Relaxed structures from a DFT study of In on B's site at the B core of the 30° Shockley partial in BAs (F-43m)

They can include metastable forms and reference structures, such as a clean host or a free molecule. Learned potentials proposed many of the starting structures, and made any amorphous part.

The defect in the perfect supercell (As288B287In, charge +2), relaxed in r2SCAN:
576
Lattice="17.5808 -16.5754 0 17.5808 16.5754 0 0 0 13.5337" pbc="T T T"
As 17.582 -14.501 0
B 19.533 -13.817 0.001
As 13.673 -11.733 0
As 19.529 -11.743 0.001
B 21.48 -11.059 0.002
B 15.626 -11.049 0.001
As 9.767 -8.974 -0.001
As 15.624 -8.976 0
As 21.474 -8.985 0.003
B 11.718 -8.287 0
B 17.575 -8.29 0.001
B 23.423 -8.299 0.006
As 11.719 -6.214 -0.001
As 17.572 -6.216 0
As 23.374 -6.216 0.034
B 7.816 -5.526 0
B 13.671 -5.527 0
B 19.521 -5.527 0.003
B 25.304 -5.533 0.04
As 7.816 -3.453 -0.001
As 13.673 -3.454 -0.001
As 19.528 -3.453 0
As 31.26 -3.448 0.005
B 3.91 -2.765 0
B 9.768 -2.766 0
B 15.625 -2.767 0.001
B 21.48 -2.763 0.002
B 27.323 -2.685 0.038
As 3.908 -0.692 -0.001
As 9.768 -0.692 -0.001
As 15.628 -0.695 -0.001
As 21.484 -0.689 0
As 33.215 -0.683 0
As 27.327 -0.629 0.031
B 0.004 0 0.002
B 5.861 -0.005 0.001
B 11.721 -0.006 0
B 17.58 -0.005 0.001
B 23.436 0.003 0.001
B 29.303 0.016 0.005
As 5.859 2.067 0
As 11.722 2.068 0
As 17.583 2.069 -0.001
As 23.439 2.077 -0.001
As 29.302 2.088 0.002
B 7.813 2.753 0.002
B 13.677 2.751 0.001
B 19.534 2.76 0.001
B 25.389 2.772 0.003
B 31.257 2.77 0.001
As 7.809 4.825 0.001
As 13.681 4.822 0.002
As 19.537 4.834 -0.001
As 25.392 4.844 -0.001
B 9.766 5.515 0.003
B 15.632 5.516 0.002
B 21.488 5.524 0
B 27.346 5.528 0.001
As 9.764 7.59 0.006
As 15.637 7.591 0.001
As 21.491 7.598 -0.001
B 17.588 8.283 0.001
B 23.442 8.289 0
As 17.595 10.358 0.001
As 23.445 10.362 -0.001
B 19.544 11.048 0
As 19.539 13.122 -0.001
B 15.633 13.813 0.002
B 11.753 8.21 0.051
B 13.755 11.042 0.051
As 11.888 10.242 0.269
B 16.603 -13.813 1.693
As 16.601 -11.74 1.692
As 22.462 -11.744 1.692
B 18.552 -11.054 1.694
B 12.695 -11.047 1.693
As 12.695 -8.974 1.691
As 18.549 -8.98 1.693
As 24.411 -8.983 1.693
B 8.79 -8.287 1.692
B 14.647 -8.288 1.693
B 20.499 -8.292 1.696
As 8.792 -6.213 1.69
As 14.646 -6.215 1.691
As 20.481 -6.217 1.703
As 26.367 -6.223 1.692
B 10.743 -5.527 1.692
B 16.597 -5.528 1.693
B 22.418 -5.527 1.714
As 4.887 -3.452 1.691
As 10.744 -3.453 1.691
As 16.601 -3.455 1.691
As 22.453 -3.451 1.695
As 28.329 -3.447 1.692
B 6.839 -2.765 1.692
B 12.696 -2.767 1.692
B 18.553 -2.766 1.693
B 24.41 -2.761 1.694
B 30.282 -2.759 1.696
As 0.982 -0.689 1.692
As 6.839 -0.693 1.691
As 12.698 -0.693 1.691
As 18.556 -0.692 1.691
As 24.411 -0.682 1.694
As 30.279 -0.683 1.693
B 2.933 -0.002 1.693
B 8.791 -0.006 1.693
B 14.651 -0.008 1.692
B 20.508 -0.001 1.693
B 26.355 0.037 1.713
B 32.233 0.002 1.693
As 2.931 2.071 1.692
As 8.791 2.066 1.692
As 14.655 2.064 1.692
As 20.511 2.072 1.691
As 26.362 2.099 1.701
As 32.231 2.076 1.692
B 4.883 2.758 1.693
B 10.744 2.752 1.694
B 16.606 2.755 1.693
B 22.462 2.763 1.693
B 28.321 2.772 1.695
As 10.747 4.823 1.695
As 16.61 4.829 1.692
As 22.465 4.837 1.691
As 28.323 4.844 1.692
B 6.834 5.518 1.694
B 12.713 5.48 1.713
B 18.561 5.521 1.693
B 24.416 5.529 1.693
As 12.722 7.535 1.723
As 18.565 7.595 1.691
As 24.419 7.602 1.69
B 8.786 8.279 1.697
B 14.666 8.274 1.7
B 20.516 8.286 1.692
As 14.718 10.358 1.722
As 20.521 10.36 1.691
B 16.65 11.047 1.713
B 22.47 11.05 1.692
As 16.616 13.123 1.694
B 18.565 13.813 1.694
B 28.332 -5.534 1.767
As 17.581 -14.502 3.383
B 19.534 -13.815 3.384
As 13.671 -11.738 3.383
As 19.532 -11.742 3.383
B 15.623 -11.051 3.384
B 21.484 -11.054 3.385
As 9.766 -8.973 3.383
As 15.622 -8.978 3.383
As 21.482 -8.98 3.384
B 11.718 -8.287 3.384
B 17.573 -8.29 3.385
B 23.434 -8.292 3.385
As 11.718 -6.214 3.382
As 17.567 -6.217 3.387
As 23.429 -6.217 3.385
B 7.817 -5.526 3.383
B 13.668 -5.527 3.383
B 19.513 -5.528 3.391
B 25.387 -5.529 3.383
As 7.816 -3.453 3.382
As 13.672 -3.454 3.382
As 19.527 -3.453 3.385
As 25.392 -3.452 3.381
As 31.261 -3.451 3.385
B 3.912 -2.763 3.384
B 9.768 -2.766 3.384
B 15.624 -2.768 3.383
B 21.48 -2.762 3.386
B 27.345 -2.758 3.383
As 3.911 -0.69 3.383
As 9.769 -0.693 3.383
As 15.628 -0.697 3.382
As 21.482 -0.688 3.384
As 27.344 -0.68 3.384
As 33.211 -0.688 3.383
B 0.002 -0.001 3.384
B 5.862 -0.003 3.384
B 11.721 -0.008 3.385
B 17.579 -0.005 3.383
B 23.434 0.002 3.386
B 29.299 0.004 3.385
As 5.861 2.07 3.383
As 11.724 2.064 3.384
As 17.583 2.068 3.382
As 23.438 2.078 3.384
As 29.299 2.078 3.383
B 13.681 2.74 3.391
B 7.814 2.757 3.385
B 19.534 2.759 3.383
B 25.387 2.777 3.39
B 31.253 2.764 3.384
As 7.814 4.831 3.384
As 13.687 4.806 3.394
As 19.538 4.833 3.382
As 25.391 4.847 3.386
B 9.768 5.516 3.386
B 15.635 5.512 3.388
B 21.489 5.524 3.383
B 27.345 5.53 3.385
As 9.768 7.591 3.385
As 15.642 7.588 3.388
As 21.493 7.598 3.382
B 11.725 8.273 3.391
B 17.594 8.282 3.388
B 23.443 8.29 3.383
As 11.723 10.358 3.425
As 17.613 10.358 3.393
As 23.448 10.363 3.381
B 13.686 11.048 3.39
B 19.556 11.048 3.39
As 19.543 13.123 3.384
B 15.633 13.812 3.385
B 16.603 -13.814 5.076
As 16.602 -11.74 5.074
As 22.463 -11.742 5.075
B 18.554 -11.053 5.076
B 12.694 -11.049 5.075
As 12.694 -8.976 5.074
As 18.552 -8.979 5.074
As 24.415 -8.98 5.075
B 8.789 -8.286 5.075
B 14.645 -8.289 5.076
B 20.504 -8.291 5.076
As 8.792 -6.213 5.074
As 14.642 -6.215 5.074
As 20.5 -6.216 5.074
As 26.368 -6.217 5.074
B 10.743 -5.526 5.076
B 16.59 -5.528 5.076
B 22.455 -5.527 5.076
B 28.323 -5.527 5.076
As 4.89 -3.452 5.074
As 10.744 -3.454 5.074
As 16.599 -3.455 5.074
As 22.46 -3.452 5.074
As 28.324 -3.449 5.074
B 6.841 -2.764 5.076
B 12.696 -2.768 5.076
B 18.551 -2.764 5.076
B 24.414 -2.763 5.075
B 30.279 -2.762 5.075
As 0.98 -0.69 5.074
As 6.84 -0.691 5.075
As 12.699 -0.696 5.075
As 18.554 -0.691 5.074
As 24.414 -0.688 5.074
As 30.278 -0.687 5.074
B 2.933 -0.002 5.076
B 8.792 -0.005 5.076
B 14.653 -0.015 5.077
B 20.505 0 5.076
B 26.366 0.006 5.075
B 32.232 0 5.075
As 2.931 2.072 5.074
As 8.792 2.069 5.075
As 14.659 2.053 5.075
As 20.509 2.073 5.074
As 26.367 2.082 5.074
As 32.231 2.075 5.074
B 4.884 2.759 5.076
B 10.746 2.754 5.076
B 16.608 2.752 5.076
B 22.46 2.765 5.075
B 28.321 2.767 5.075
As 10.747 4.827 5.075
As 16.614 4.825 5.075
As 22.464 4.838 5.074
As 28.322 4.84 5.074
B 6.836 5.521 5.076
B 12.704 5.507 5.077
B 18.564 5.519 5.076
B 24.414 5.535 5.075
As 12.706 7.583 5.075
As 18.57 7.592 5.074
As 24.418 7.605 5.074
B 8.788 8.282 5.076
B 14.659 8.28 5.076
B 20.52 8.286 5.076
As 14.668 10.357 5.074
As 20.533 10.36 5.074
B 16.622 11.048 5.076
B 22.478 11.05 5.076
As 16.612 13.123 5.074
B 18.564 13.812 5.076
As 11.724 10.358 6.723
As 17.581 -14.502 6.766
B 19.534 -13.815 6.767
As 13.671 -11.737 6.765
As 19.532 -11.742 6.766
B 15.624 -11.051 6.767
B 21.484 -11.054 6.767
As 9.766 -8.973 6.765
As 15.622 -8.978 6.765
As 21.482 -8.98 6.765
B 11.718 -8.287 6.767
B 17.573 -8.29 6.766
B 23.435 -8.291 6.766
As 11.718 -6.214 6.766
As 17.567 -6.216 6.762
As 23.429 -6.217 6.764
B 7.817 -5.526 6.768
B 13.668 -5.527 6.768
B 19.513 -5.528 6.76
B 25.387 -5.528 6.768
As 7.816 -3.453 6.766
As 13.672 -3.454 6.767
As 19.527 -3.453 6.764
As 25.392 -3.452 6.767
As 31.261 -3.451 6.763
B 3.912 -2.763 6.767
B 9.768 -2.766 6.768
B 15.625 -2.768 6.768
B 21.48 -2.762 6.765
B 27.345 -2.758 6.767
As 3.911 -0.69 6.766
As 9.769 -0.693 6.766
As 15.628 -0.697 6.768
As 21.482 -0.688 6.764
As 27.344 -0.679 6.763
As 33.211 -0.688 6.765
B 0.002 -0.001 6.767
B 5.863 -0.003 6.767
B 11.721 -0.008 6.767
B 17.579 -0.005 6.768
B 23.434 0.002 6.764
B 29.299 0.004 6.766
As 5.861 2.071 6.766
As 11.724 2.065 6.765
As 17.583 2.068 6.767
As 23.438 2.078 6.764
As 29.3 2.079 6.765
B 13.681 2.741 6.763
B 7.814 2.757 6.767
B 19.534 2.759 6.768
B 25.387 2.779 6.76
B 31.253 2.764 6.766
As 7.814 4.831 6.766
As 13.687 4.808 6.757
As 19.538 4.833 6.767
As 25.39 4.848 6.762
B 9.768 5.516 6.767
B 15.635 5.512 6.765
B 21.489 5.524 6.768
B 27.345 5.53 6.766
As 9.768 7.591 6.764
As 15.642 7.588 6.761
As 21.493 7.598 6.767
B 11.724 8.274 6.762
B 17.594 8.282 6.765
B 23.443 8.29 6.768
As 17.613 10.358 6.755
As 23.448 10.362 6.767
B 13.687 11.048 6.761
B 19.556 11.049 6.761
As 19.543 13.123 6.765
B 15.633 13.812 6.766
As 20.481 -6.217 8.445
B 22.418 -5.527 8.437
B 28.332 -5.534 8.385
B 26.354 0.04 8.437
As 26.362 2.101 8.445
B 12.712 5.481 8.441
As 12.721 7.539 8.428
As 14.719 10.358 8.426
B 16.65 11.048 8.438
B 16.603 -13.813 8.458
As 16.601 -11.74 8.457
As 22.462 -11.744 8.457
B 18.553 -11.053 8.458
B 12.695 -11.047 8.458
As 12.695 -8.974 8.457
As 18.549 -8.98 8.456
As 24.412 -8.983 8.456
B 8.79 -8.287 8.459
B 14.647 -8.288 8.459
B 20.499 -8.292 8.456
As 8.792 -6.213 8.459
As 14.646 -6.215 8.457
As 26.367 -6.222 8.457
B 10.743 -5.527 8.46
B 16.597 -5.528 8.458
As 4.887 -3.452 8.458
As 10.744 -3.453 8.458
As 16.601 -3.455 8.458
As 22.453 -3.451 8.454
As 28.329 -3.446 8.455
B 6.839 -2.765 8.459
B 12.696 -2.766 8.46
B 18.553 -2.765 8.459
B 24.41 -2.76 8.457
B 30.282 -2.758 8.455
As 0.982 -0.688 8.456
As 6.839 -0.692 8.458
As 12.698 -0.693 8.459
As 18.556 -0.692 8.458
As 24.411 -0.681 8.453
As 30.279 -0.682 8.455
B 2.933 -0.002 8.458
B 8.791 -0.006 8.459
B 14.652 -0.008 8.46
B 20.508 -0.001 8.459
B 32.233 0.002 8.458
As 2.931 2.072 8.457
As 8.791 2.066 8.457
As 14.655 2.064 8.458
As 20.511 2.072 8.458
As 32.232 2.077 8.457
B 4.883 2.758 8.459
B 10.744 2.752 8.459
B 16.606 2.756 8.46
B 22.462 2.764 8.458
B 28.321 2.772 8.455
As 10.747 4.824 8.455
As 16.61 4.829 8.458
As 22.465 4.837 8.458
As 28.323 4.844 8.456
B 6.834 5.518 8.458
B 18.561 5.521 8.459
B 24.416 5.529 8.458
As 18.565 7.595 8.458
As 24.419 7.602 8.458
B 8.785 8.279 8.455
B 14.667 8.275 8.452
B 20.516 8.286 8.459
As 20.521 10.36 8.457
B 22.47 11.05 8.46
As 16.616 13.124 8.454
B 18.565 13.813 8.458
As 11.889 10.244 9.878
As 17.582 -14.501 10.149
B 19.533 -13.817 10.15
As 13.673 -11.733 10.148
As 19.529 -11.743 10.148
B 21.48 -11.059 10.149
As 9.767 -8.974 10.149
As 15.624 -8.976 10.149
As 21.474 -8.984 10.146
B 23.424 -8.299 10.146
As 11.72 -6.214 10.15
As 17.572 -6.216 10.149
As 23.375 -6.216 10.115
B 19.521 -5.527 10.148
B 25.305 -5.533 10.111
As 7.816 -3.453 10.15
As 13.673 -3.454 10.15
As 19.528 -3.453 10.149
As 31.26 -3.447 10.143
B 21.48 -2.763 10.149
B 27.322 -2.68 10.112
As 3.909 -0.692 10.149
As 9.768 -0.692 10.15
As 21.484 -0.689 10.149
As 33.215 -0.683 10.148
As 27.326 -0.627 10.115
B 0.005 0 10.149
B 23.436 0.003 10.149
B 29.303 0.017 10.145
As 5.859 2.067 10.149
As 23.439 2.077 10.149
As 29.302 2.089 10.146
B 7.813 2.753 10.15
B 25.389 2.772 10.148
B 31.257 2.771 10.149
As 7.809 4.825 10.149
As 13.681 4.822 10.148
As 19.537 4.834 10.15
As 25.392 4.844 10.149
B 9.766 5.516 10.15
As 9.763 7.591 10.144
As 15.637 7.591 10.148
As 21.491 7.598 10.15
B 11.751 8.213 10.106
As 17.595 10.358 10.147
As 23.445 10.362 10.15
B 13.755 11.041 10.101
As 19.539 13.122 10.149
B 15.633 13.814 10.149
B 15.626 -11.048 10.15
B 11.719 -8.287 10.151
B 17.576 -8.289 10.15
B 7.816 -5.526 10.151
B 13.67 -5.527 10.151
As 25.384 -3.446 10.15
B 3.91 -2.765 10.151
B 9.768 -2.766 10.151
B 15.625 -2.767 10.151
As 15.628 -0.695 10.15
B 5.861 -0.005 10.15
B 11.721 -0.006 10.151
B 17.58 -0.005 10.151
As 11.722 2.068 10.15
As 17.583 2.069 10.15
B 13.677 2.751 10.152
B 19.534 2.76 10.151
B 15.632 5.516 10.151
B 21.488 5.524 10.151
B 27.346 5.528 10.15
B 17.588 8.283 10.15
B 23.442 8.289 10.151
B 19.544 11.048 10.151
B 16.612 -13.801 11.842
As 22.446 -11.763 11.842
As 16.606 -11.732 11.841
B 12.696 -11.048 11.842
B 18.557 -11.049 11.843
As 12.695 -8.974 11.841
As 18.552 -8.977 11.841
As 24.375 -9.036 11.842
B 8.79 -8.287 11.842
B 14.647 -8.288 11.842
B 20.503 -8.291 11.843
As 26.041 -6.33 11.841
As 8.792 -6.213 11.841
As 14.646 -6.215 11.841
As 20.494 -6.216 11.841
B 10.743 -5.527 11.842
B 16.597 -5.528 11.843
B 22.442 -5.526 11.843
In 28.317 -5.522 11.843
As 4.887 -3.452 11.841
As 10.745 -3.453 11.841
As 16.601 -3.455 11.841
As 22.455 -3.451 11.841
As 28.324 -3.102 11.839
B 6.839 -2.765 11.843
B 12.696 -2.766 11.843
B 18.553 -2.765 11.843
B 24.407 -2.758 11.842
B 30.324 -2.684 11.842
As 0.977 -0.692 11.841
As 6.839 -0.691 11.841
As 12.698 -0.693 11.842
As 18.556 -0.692 11.841
As 24.412 -0.683 11.841
As 30.317 -0.629 11.841
B 2.929 -0.007 11.843
B 8.791 -0.005 11.843
B 14.651 -0.008 11.843
B 20.508 -0.002 11.842
B 26.362 0.018 11.842
B 32.258 0.036 11.842
As 2.925 2.064 11.841
As 8.791 2.069 11.842
As 14.654 2.064 11.842
As 20.511 2.072 11.841
As 26.366 2.089 11.841
As 32.245 2.098 11.841
B 4.874 2.745 11.843
B 10.745 2.757 11.843
B 16.606 2.756 11.843
B 22.462 2.764 11.842
B 28.323 2.769 11.842
As 10.746 4.832 11.842
As 16.608 4.83 11.842
As 22.465 4.837 11.841
As 28.323 4.842 11.841
B 6.81 5.483 11.843
B 12.702 5.513 11.843
B 18.56 5.521 11.843
B 24.416 5.529 11.842
As 12.709 7.588 11.843
As 18.564 7.595 11.841
As 24.418 7.602 11.841
B 8.729 8.213 11.843
B 14.661 8.278 11.843
B 20.515 8.286 11.843
As 14.664 10.352 11.841
As 20.52 10.36 11.841
B 16.614 11.046 11.842
B 22.47 11.049 11.842
As 16.607 13.121 11.841
B 18.56 13.809 11.842
As 25.384 -3.447 13.531
